According to r²SCAN+rVV10, a surface Hf atom (bonded to 7 O, and to Cl of the adsorbate; 3.3 Å below the adsorbate-free surface's top heavy atom) beside intact adsorbed SiMeCl3 on a-HfO2 functionalized with OH at 6.7 groups/nm² (coverage 0.84 per nm²) (remark: one small patch, and a learned potential made the glass; at best metastable, as a reacted form is lower; a bond of the surface opens) has a shortest Hf-O bond distance of 2.04 Å, a d_max(Hf–O) of 2.36 Å and a hafnium–chlorine bond distance to the adsorbate of 3.02 Å.